First-principles data

compound; symmetry; case; method; bulk modulus [GPa]
Au3GaTe4; I-42m, No. 121; -; DFT (PBEsol); 61
BaAl2HfO6; R-3, No. 148; -; MACE-MPA-0+D3(BJ) (machine-learned potential); 104
Al5PAs3Sb; Imm2, No. 44; constrained to the Ga5PAs3Sb lattice; GFN1-xTB (tight binding); 39
Rh2AgGe; Fm-3m, No. 225; -; DFT (PBEsol); 207
ZrNb2N; P4/nmm, No. 129; -; PET-OMat-S (machine-learned potential); 184
Ti5Co4Ag; P4/mmm, No. 123; -; SevenNet-l3i5 (machine-learned potential); 141
La3NiAl3Ge2; P-62m, No. 189; -; MACE-MPA-0 (machine-learned potential); 68
Lu3ZrAs4; Cmmm, No. 65; -; DFT (PBEsol); 97
In4SnSb2Se; I-42m, No. 121; -; vdW-DF-C09; 40
Nb4W2PtCu; R-3m, No. 166; -; DFT (PBEsol); 227
GaCoF6; R-3; -; PET-OMat-S (machine-learned potential); 34
MoRu4Al3; P4/mmm, No. 123; -; DFT (PBEsol); 245
Cu7In; Fm-3m, No. 225; -; r2SCAN meta-GGA; 142
FePd6Pt; P4/mmm; -; PET-OMat-S (machine-learned potential); 139
EuZnSbF; P4/nmm, No. 129; -; SevenNet-0 (machine-learned potential); 51
niobium monosulfide; P4/nmm, No. 129; -; DFT (PBEsol); 162